First-principles data

| crystal | symmetry | system | method | remark | result |
|---|---|---|---|---|---|
| amorphous phase of In-Ga-Zn-O with 2:3:1 cation stoichiometry | - | In atom (bonded to 6 O at 2.13 to 2.29 Å), defect-free quenched configuration #6 | r2SCAN with semicore states | such values missed their lab check, which had only other elements; a learned potential made the glass | C_Q(¹¹⁵In) 109 MHz |
| amorphous phase of In-Ga-Zn-O with 1:3:6 cation stoichiometry | - | Zn atom (bonded to 4 O; 3.63 Å from the defect) at an O vacancy holding one H (charge +1; as H on metal; the missing O was bonded to 4 Zn; nearest metals Zn at 2.0 Å, Zn at 2.0 Å, Zn at 2.9 Å, Zn at 2.9 Å and Zn at 3.3 Å) | LAK on r2SCAN geometries | such values missed their lab check; a learned potential made the glass | C_Q (e²qQ/h) of ⁶⁷Zn -24.6 MHz |
| inward hopping of Cl atoms at the Ti5Si3(0001) surface with Si/Ti termination | - | 2.1 × 10¹⁴ Cl atoms/cm², from the preferred adsorption site to the preferred site up to 2.15 Å below the surface | rev-vdW-DF2 + harmonic transition-state theory | not checked against measurements | log₁₀ k (T = 200 °C, k in s⁻¹) -29.3; log₁₀ k (T = 300 °C, k in s⁻¹) -22.1; log₁₀ k (T = 400 °C, k in s⁻¹) -17.0 |
| Ir diffusion in fcc Rh (bulk) | - | - | PBEsol | the same calculation in r2SCAN missed its lab check | migration energy of the Ir–vacancy pair on Rh sites 2.42 eV |
| zinc-blende AlAs | F-43m | O on As's site next to interstitial H, charge +2, Cs symmetry, local vibrational mode: the highest of 7, mainly a stretch of O-H | RPBE at r2SCAN's lattice | - | vibrational wavenumber in the harmonic approximation using a cell with 64 sites and a single k point 3406 cm-1 |
| rhombohedral Bi2Te3 | - | Co(i) defect, μ_i = μ_i(pure element) for every species | rev-vdW-DF2 with HSE06 band edges | a lower state may be missing; not checked against measurements | ΔH_f (E_F = E_VBM + E_g/2) 1.31 eV; equilibrium charge state for a mid-gap Fermi level 1 e |
| theta-CuAl2 | I4/mcm | Y on Cu's site | r2SCAN | not checked against measurements | lowest principal elastic dipole moment (positive sign: defect expands the lattice) 14.1 eV; intermediate eigenvalue of the elastic dipole tensor (positive for lattice expansion) 17.0 eV; highest principal component of the elastic dipole tensor, P_max (positive for expansion of the host) 30.0 eV |
| Si_Ta substitutional defect at the (10-12) twin boundary in WC-type TaN | - | preferred segregation site, areal solute density 1/0.69 nm⁻² | r2SCAN | - | shortest Si-N distance from the solute 1.89 Å; Bader charge of the Si solute 0.74 e; V_Vor(Si solute) 13.7 Å3 |
| Si | No. 227 | Re on Si's site at the Frank partial of interstitial type, Burgers vector 1/3⟨111⟩, line along ⟨110⟩, fault plane (111), core structure: 5/7 ring, with every atom fourfold, one defect per 15.4 Å of line | HSE06 on r2SCAN geometries | the same calculation in r2SCAN missed its lab check | defect–dislocation binding energy for q = -1, positive for attraction 1.48 eV; defect–dislocation binding energy for q = 0, positive for attraction 1.42 eV |
| α-quartz SiO2 | - | V(O)–Al(Si), M_tot = 0 μ_B at q = +1, M_tot = 1 μ_B at q = 0, metastable state at q = 0 | HSE06 | one charge is never the lowest (negative U); from an extrapolated curve; such values missed their lab check | E(q = 0, R_eq of q = +1) − E(q = 0, R_eq of q = 0) 1.85 eV |
| gas-phase dissociative ionization e⁻ + SbCl2(OtBu) → SbCl(OtBu) + Cl⁺ + 2 e⁻ | - | - | r2SCAN-D4//ωB97X-D3(BJ) | not checked against measurements | E_th (thermochemical, 0 K) 16.54 eV |
| Aurivillius-phase SrBi2Ta2O9 | No. 36 | As(O) defect, 8b site, 1-fold coordinated by Ta, average neighbour distance 1.89 Å, at the chemical potentials giving the lowest formation energy, μ_As = -0.01 eV and μ_O = -2.22 eV referenced to the elements | r2SCAN with HSE06 band edges | not checked against measurements | formation energy (charge +6, Fermi level at VBM) -11.96 eV; formation energy (charge +5, Fermi level at VBM) -10.07 eV; formation energy (charge +3, Fermi level at VBM) -4.77 eV; formation energy (charge +1, Fermi level at VBM) 1.20 eV; formation energy (charge 0, Fermi level at VBM) 3.82 eV; formation energy (charge -1, Fermi level at VBM) 6.07 eV |
| bare Mo(110) | - | C atom (bonded to 3 H and C; one of 6 alike) of intact adsorbed Mo(NtBu)2(NMe2)2, coverage 0.65 per nm² | r2SCAN+rVV10 | at best metastable, as a reacted form is lower | C-H bond length (min) 1.09 Å; maximum bond distance r_max(C–H) 1.10 Å; r(C-C) 1.54 Å; vertical offset Δz from the highest non-H atom of the pre-adsorption surface 3.6 Å |
| the reactant complex of the gas-phase insertion HfI4 + SiHCl → Hf(SiHClI)I3 | - | singlet | ωB97X-D3(BJ) | - | entropy minus the summed entropies of the isolated reactants, all at 1 bar and 298 K -151.5 J/(mol K); d(Hf–H) of the additional bond between the reactants 2.06 Å; Hf-H Mayer bond order (extra bond between the reactants) 0.30; Hirshfeld partial charge summed over the first reactant's atoms 0.11 e |
| HCl adsorbed on Si-terminated PtSi(011) (axes b < a < c) with 10.1 Si per nm² adsorbed beforehand | - | supercell area of 1.58 nm² | r2SCAN+rVV10//rev-vdW-DF2 | the same calculation in rev-vdW-DF2 missed its lab check on clean surfaces | surface binding energy of the adsorbate, E_b (negative if bound) -0.35 eV; ΔΔE_ads vs. clean surface (positive = weaker binding) -0.09 eV |
| bare GaN(10-10) | - | ordered monolayer of the carboxylic acid C13H23F3O2 (R-COOH → RCOO* + H*, R = 12,12,12-trifluorododecyl, H* on a surface anion) | BEEF-vdW on rev-vdW-DF2 geometries | not checked against measurements; a small difference, which magnifies errors | differential reaction energy per molecule from 2.43 to 3.04 molecules/nm² (negative = favorable) -4.3 eV; differential reaction energy per molecule from 3.04 to 4.06 molecules/nm² (negative = favorable) -2.9 eV |
| rutile GeO2 (P42/mnm) with Mo at 4.17% of the Ge positions and a dopant density of 1.5 × 10²¹ /cm³ | - | periodic charge-neutral doping, pristine r2SCAN lattice constants | r2SCAN | not checked against measurements | direction-averaged linear strain of the lattice at zero stress 0.344 %; (c − c₀)/c₀ expected on cell optimisation 0.519 %; stress-free strain perpendicular to c 0.257 %; linear lattice dilation per unit dopant density 2.31 Å3; theoretical ΔE_g from dopant-induced strain only -0.155 eV |
| amorphous In-Zn oxide (In:Zn = 1:2) | - | Zn atom (bonded to 4 O; 2.74 Å from the defect) at an O vacancy holding one H (charge +1; as H on metal; the missing O was bonded to 1 In and 3 Zn; nearest metals Zn at 1.7 Å, In at 1.9 Å, Zn at 2.2 Å, Zn at 2.7 Å and In at 3.3 Å) | LAK on r2SCAN geometries | such values missed their lab check; a learned potential made the glass | C_Q (e²qQ/h) of ⁶⁷Zn 26.1 MHz |
| non-crystalline Ta3N5 | - | one He atom, lowest-energy solute site in one amorphous cell, centred 2.39 Å from the nearest atom of the solute-free host, minimum solute–host separation r(He–N) = 2.46 Å | r2SCAN+rVV10 | not checked against measurements; a learned potential made the glass; bonds of the glass change; counted from a lower form of the glass | solution energy E_sol (gas-phase reference, negative = bound) 0.30 eV; ZPE correction to the solution energy 0.06 eV |
| ZrO2 | No. 137 | cleavage on the (100) plane, tetragonal phase, cleaved across a 1.80 Å interplanar gap, both faces terminated by mixed Zr and O layers | r2SCAN | on a k-mesh that may miss the band edges | theoretical E_g with the two halves rigidly pulled apart by 1.05 Å 3.48 eV; theoretical E_g with the two halves rigidly pulled apart by 1.4 Å 3.30 eV; theoretical E_g with the two halves rigidly pulled apart by 1.9 Å 2.80 eV; theoretical E_g with the two halves rigidly pulled apart by 2.6 Å 2.32 eV; theoretical E_g with the two halves rigidly pulled apart by 3.6 Å 2.13 eV |
| (-111) facet of monoclinic HfO2 hydroxylated to 2.3 terminal and 2.3 bridging OH sites per nm² | - | band of the O-H stretch of hydrogen-bonded OH bonded to two Hf (2 modes per cell) at the reacting site before the step O-H* + Si(nPr)Cl3 → O-Si(nPr)Cl2* + HCl, 1.3 nm² surface cell | r2SCAN+rVV10 | such values missed their lab check in r2SCAN+rVV10; rough for a hydrogen-bonded group | anharmonic vibrational frequency in the Morse approximation 2811 cm-1 |
| the reaction H2* + Cl* → HCl* + H* on Al-terminated RuAl(100) precovered with 5.6 Cl per nm² | - | 1.07 nm² cell | rev-vdW-DF2 | not checked against measurements; an adsorbed state may be short-lived; the search may have missed a lower arrangement of the layer | reaction energy at infinite separation of the adsorbed species 0.51 eV |
| rearranged form of amorphous Al2O3 with OH | - | recoil ejection of Al(OH) from the surface, kick along the outward normal to the group Al(OH) as a whole, which has 3 Al-O bonds to the surface and whose Al lies 1.63 Å below the highest atom, 1.11 nm² cell at 0 K | r2SCAN molecular dynamics | not checked against measurements; a learned potential made the glass; the threshold for a recoil of one of its atoms alone could be quite different | critical recoil energy for the Al to be ejected as Al(OH)2 16.7 eV |
| an O vacancy near the interface of amorphous Al2O3 on monolayer WSe2 | - | 2.1 Å into the amorphous Al2O3 from interface 2, at a site bonded to 3 Al | HISS | one site in one model; not converged with the cell's size; a lower structure may be missing; the same calculation in HSE06 missed its lab check | (+2/0) charge transition level above the VBM of monolayer WSe2 0.29 eV |